compound & space group & system & theory & remark & result \\
\hline
the reaction C2H5* → CH3* + CH2* on Si/Ti-terminated C54-TiSi2(131) (axes a < b < c) & - & - & rev-vdW-DF2 & not checked against measurements & reaction energy with each species adsorbed separately -0.11 eV \\
GeS2 (amorphous) & - & one Xe atom, at the bottleneck of one simulation cell, centered 2.59 Å from the nearest atom of the unperturbed glass, shortest guest–host contact Xe···S 3.30 Å & r²SCAN+rVV10 & a learned potential made the glass; the top is approximate, as no saddle converged & hop length d over the migration barrier 5.4 Å; maximum displacement of any glass atom between the initial and final states of the hop 0.6 Å; energy barrier for that single jump from its higher-energy side at coarser settings 0.66 eV; diffusion barrier of that individual hop from its more stable site, with coarser settings 0.83 eV \\
monoclinic ZrO2 & - & Tc_Zr center, spin magnetic moments of 2 and 3 μB in charge states +1 and 0, respectively & HSE & the host also self-traps holes; such energies were too low in their lab check & vertical emission energy for radiative hole capture at charge state 0 0.65 eV; optical ionization energy (vertical) for hole detrapping from charge +1 3.52 eV \\
the reactant complex of the gas-phase protolysis Al(CH3CH(CH3)O)(CH3)2 + CH3OH → Al(CH3CH(CH3)O)(CH3O)(CH3) + CH4 & - & singlet & r²SCAN-D4//ωB97X-D3(BJ) & not checked against measurements & enthalpy minus the summed enthalpies of the isolated reactants, all at 298 K -85.7 kJ mol⁻¹ \\
the reaction CO* → C* + O* on Rh(211) precovered with 5.6 C per nm² & - & 1.07 nm² cell & optB88-vdW//rev-vdW-DF2 & the same calculation in rev-vdW-DF2 missed its lab check on clean surfaces' barriers; the surface itself rearranges; the layer has a lower arrangement that the search missed; the layer rearranges into a lower form than its reference & forward activation barrier from the adsorbed reactant 2.77 eV; reverse activation energy relative to the separately adsorbed products 1.40 eV \\
AlAs & F-43m & Zn on Al's site at the As core of the 90° Shockley partial, Burgers vector 1/6⟨112⟩, line along ⟨110⟩, glide plane (111), core structure: glide set, with the double-period reconstruction, one defect per 16.1 Å of line & HSE06 on r²SCAN geometries & not checked against measurements & thermodynamically stable defect charge state at the core, midgap Fermi level -1 e; ground-state charge of the defect in bulk material away from the dislocation, EF at the middle of the band gap -1 e; charge transition level ε(0/-1) in the bulk, relative to the VBM 0.12 eV \\
amorphous InGaZnO4 with 6.9 OH per nm² & - & band of the Ga-O stretch of OH bonded to Ga (the lower in wavenumber of 2 such; one mode per cell) at the reacting site before the step O-H* + O-AlCl2* → (O)2AlCl* + HCl (earlier: AlCl3 monomer binds at O-H and loses Cl as HCl), 1.2 nm² cell & r²SCAN+rVV10 & not checked against measurements; one small patch, and a learned potential made the glass; other bonds also changed, which the equation doesn't show & IR band intensity per simulation cell (electric field along the surface normal) 5.9 km/mol \\
alpha-quartz GeO2 & No. 152 & H_i center, charge +1, C1 symmetry, local vibrational mode: the 3rd highest of 3, a bend or wag of H across its bond to O, in a phonon gap & HSE06 at r²SCAN's lattice & its lab check passed, but had no case like this & wave number within the harmonic approximation 704 1/cm \\
4H-SiC & No. 186 & O_C–Ti_Si center, 4H polytype, charge +2, on the C site with 4 Si at 1.88 to 1.90 Å and the Si site with 4 C at 1.88 to 1.89 Å, atom: C with 3 Si at 1.87 to 1.88 Å and 1 Ti at 1.97 Å, 2.0 Å from the defect & HSE06 ΔSCF on r²SCAN geometries & such values missed their lab check & ΔEB(C 1s) relative to the same site in the perfect lattice 0.47 eV; ΔEB(C 1s) relative to the perfect-crystal C site average 0.45 eV \\
H-covered GaN(0001) & - & band of the Ga-H stretch of GaH bonded to three N (2 modes per cell) at the reacting site before the step H* + H* → H2(g) (at two neighbouring top atoms (Ga-H and Ga-H); with H on three top atoms in four), A_cell = 1.0 nm² & GGA-PBEsol & not checked against measurements & IR band intensity per simulation cell (electric field along the surface normal) 46 km/mol \\
GaAs & - & F_As center, spin magnetic moments of 1 and 0 μB in charge states +1 and 0, respectively & HSE & one charge is never the lowest (negative U); it has rearranged away from the named sites & donor level (+1/0) above Ev 0.29 eV; donor level (+1/0) below Ec 1.06 eV \\
hexagonal VN & No. 187 & Rh dissolved, element-rich limits at μi = μi(pure element) or where a vacancy formation energy reaches zero, other compounds neglected & optB86b-vdW on r²SCAN geometries & the same calculation in r2SCAN missed its lab check; may not be converged with the cell's size; this route is in doubt & activation energy for N-vacancy-mediated diffusion at equilibrium under V-rich conditions, referenced to the most stable site 5.56 eV; Q (V_N mechanism, equilibrium, N-rich, from the most stable site) 13.76 eV \\
A-La2O3 & - & Cu_La center, spin magnetic moments of 0 and 1 μB in charge states 0 and -1, respectively & DD-r²SCAN & it has rearranged away from the named sites; such values missed their lab check & photoluminescence linewidth at 0 K for recombination of a conduction-band electron with the defect in charge state 0 0.58 eV \\
MgO & Fm-3m & Al on Mg's site next to B on Mg's site, charge +1, spin 1/2, about Cs symmetry, nucleus: O with 1 Al at 1.91 Å and 4 Mg at 1.99 to 2.17 Å, 2.76 Å from the atom with the most spin, mean of 2 alike & r²SCAN on HSE06 geometries & - & net spin within the atom's Voronoi cell 0.040 electrons \\
gaseous BMe(tBu) & - & name: (tert-butyl)(methyl)boron & ωB97M-V//ωB97X-D3(BJ) & not checked against measurements & first adiabatic ionization energy 5.64 eV \\
gas-phase ligand exchange SiH2(CH3)(N(CH3)2) + H2 → SiH3N(CH3)2 + CH4 & - & - & transition-state theory with Eckart tunneling on ωB97M-V//ωB97X-D3(BJ) & this method missed its lab check on rates & log10 P_rxn (per collision, T = 100 °C, high-pressure limit) -41.2; log10 P_rxn (per collision, T = 200 °C, high-pressure limit) -33.5; log10 P_rxn (per collision, T = 300 °C, high-pressure limit) -28.4; log10 P_rxn (per collision, T = 400 °C, high-pressure limit) -24.8 \\
amorphous ternary oxide containing indium and zinc in a mole ratio of 1 to 3 & - & Zn atom (bonded to 5 O; 3.32 Å from the defect) at an O vacancy holding one H (charge -1; as H on metal; the missing O was bonded to 1 In and 3 Zn; nearest metals In at 1.7 Å, Zn at 1.9 Å, Zn at 2.0 Å, Zn at 2.2 Å and Zn at 3.1 Å) & r²SCAN & such values missed their lab check; a learned potential made the glass; it may ionize in a larger cell; metals trap two of the electrons, and in HSE06 such forms are almost never as stable as charge +1 & ⁶⁷Zn NQCC (C_Q) -11.8 MHz; EFG asymmetry parameter η 0.50 \\
tetragonal Os2Al3 & No. 139 & free-standing [100] NW (diameter 0.75 nm), 10 atoms/cell, cell formula Al6Os4 & PBEsol on rescaled r²SCAN geometries & not checked against measurements & energy per atom relative to the bulk crystal at 0 K 1.184 eV atom⁻¹; surface excess energy based on nominal area at 0 K 2.60 J/m² \\
AlN & - & Si_Al–Ti_Al center, charge +1, spin 1/2, about C1 symmetry, nucleus: Ti with 4 N at 1.95 to 2.06 Å, part of the defect and with the most spin & PBEsol on HSE06 geometries & not checked against measurements & ⁴⁷Ti quadrupolar coupling constant 28.8 MHz \\
alpha-Al2O3 & No. 167 & F_O–Hf_Al center, charge -1, spin 1/2, about C1 symmetry, nucleus: Al with 5 O at 1.81 to 2.05 Å, 2.68 Å from the atom with the most spin & DD-PBE0 on HSE06 geometries & the isotropic part lacks core polarization & isotropic hyperfine parameter a for ²⁷Al 220 MHz; ²⁷Al dipolar hyperfine coupling b (A∥ = a_iso + 2b) 14.2 MHz \\
α-cristobalite SiO2(101) with 4.9 single silanols per nm² & - & etch step (*O)3Si(OH) + HF(g) + HF(g) → (*O)3SiF + HF(g) + H2O(g) (HF replacing OH, with a second HF as the proton's relay), 1.63 nm² cell & r²SCAN+rVV10 & this method missed its lab check on barriers & reaction barrier with respect to the adsorbed reactant 0.92 eV \\
otherwise H-terminated Si(110) & - & band of the bend of SiH bonded to Ge and two Si (2 modes per cell) at the reacting site before the step SiH2Cl* → SiH* + HCl(g) (at two bonded surface atoms (Ge-SiH2Cl and Ge-H)), A_cell = 1.3 nm² & r²SCAN+rVV10 & not checked against measurements & IR band intensity per simulation cell (electric field along the surface normal) 1.3 km/mol \\
a 6-layer stack of WS2 in AbA BcB CaC AbA CaC AbA stacking & - & sites lettered from the bottom, anions in capitals & optB86b-vdW & not checked against measurements & VBM energy with the top-side vacuum level set to zero -5.353 eV; CBM vs. vacuum (top surface) -4.295 eV \\
InAl3As4 & P-43m & interstitial F, an ordered alloy & HSE & - & closest fluorine–aluminum distance, charge state +1 1.76 Å; closest fluorine–aluminum distance, charge state -1 1.96 Å \\